1. Pd6CoFe [P4/mmm]: r²SCAN polycrystalline longitudinal sound velocity 4.963 km s⁻¹, aggregate shear-wave velocity VS 2.443 km s⁻¹, elastic Debye temperature θD 336.2 K
2. AlCd7 [Fm-3m]: PBEsol+D3(BJ)-ATM polycrystalline longitudinal sound velocity 3.497 km s⁻¹, aggregate shear-wave velocity VS 1.681 km s⁻¹, elastic Debye temperature θD 208.4 K
3. L12 Ni3Ge [Pm-3m]: SevenNet-l3i5 (machine-learned potential) polycrystalline longitudinal sound velocity 5.545 km s⁻¹, aggregate shear-wave velocity VS 2.756 km s⁻¹, elastic Debye temperature θD 409.8 K
4. EuB6 [Pm-3m]: PET-OMat-S (machine-learned potential) polycrystalline longitudinal sound velocity 7.243 km s⁻¹, aggregate shear-wave velocity VS 4.166 km s⁻¹, elastic Debye temperature θD 633.4 K [experiment: Debye temperature = 735 K]
5. Nb6CoPt [Pm-3]: PET-OMat-S (machine-learned potential) polycrystalline longitudinal sound velocity 5.583 km s⁻¹, aggregate shear-wave velocity VS 3.000 km s⁻¹, elastic Debye temperature θD 387.5 K
6. Hf2ZrVN4 [Pmmm]: PBEsol polycrystalline longitudinal sound velocity 6.743 km s⁻¹, aggregate shear-wave velocity VS 3.885 km s⁻¹, elastic Debye temperature θD 579.2 K
7. Ir7Ru [Fm-3m]: PET-OMat-S (machine-learned potential) polycrystalline longitudinal sound velocity 5.441 km s⁻¹, aggregate shear-wave velocity VS 3.217 km s⁻¹, elastic Debye temperature θD 436.1 K
8. CuPo [F-43m]: PET-MAD-S 1.6 (machine-learned potential) polycrystalline longitudinal sound velocity 3.006 km s⁻¹, aggregate shear-wave velocity VS 1.128 km s⁻¹, elastic Debye temperature θD 126.3 K
9. MgPt2 [Fd-3m], on the lattice of MgNi2: EAM (force field) polycrystalline longitudinal sound velocity 4.662 km s⁻¹, aggregate shear-wave velocity VS 1.998 km s⁻¹, elastic Debye temperature θD 274.1 K
10. NbRb2Br6 [Fm-3m]: PET-MAD-S 1.6 (machine-learned potential) polycrystalline longitudinal sound velocity 2.327 km s⁻¹, aggregate shear-wave velocity VS 1.268 km s⁻¹, elastic Debye temperature θD 131.2 K
11. SnCuSb [F-43m]: vdW-DF-cx polycrystalline longitudinal sound velocity 3.383 km s⁻¹, aggregate shear-wave velocity VS 1.279 km s⁻¹, elastic Debye temperature θD 151.0 K
12. FeCuSb [P4/nmm]: r²SCAN polycrystalline longitudinal sound velocity 4.460 km s⁻¹, aggregate shear-wave velocity VS 2.326 km s⁻¹, elastic Debye temperature θD 307.9 K
13. GaMn5 [Cmmm]: PBEsol polycrystalline longitudinal sound velocity 6.473 km s⁻¹, aggregate shear-wave velocity VS 3.429 km s⁻¹, elastic Debye temperature θD 511.3 K
14. Li2MoO4 [Fd-3m]: PET-OMAD-S (machine-learned potential) polycrystalline longitudinal sound velocity 5.972 km s⁻¹, aggregate shear-wave velocity VS 3.376 km s⁻¹, elastic Debye temperature θD 509.6 K
15. Mn7Ir [Fm-3m]: MACE-MPA-0 (machine-learned potential) polycrystalline longitudinal sound velocity 5.024 km s⁻¹, aggregate shear-wave velocity VS 2.874 km s⁻¹, elastic Debye temperature θD 417.7 K
16. PdP2 [Pa-3], at the lattice parameters of NiP2: PET-OMat-S (machine-learned potential) polycrystalline longitudinal sound velocity 8.049 km s⁻¹, aggregate shear-wave velocity VS 4.024 km s⁻¹, elastic Debye temperature θD 563.7 K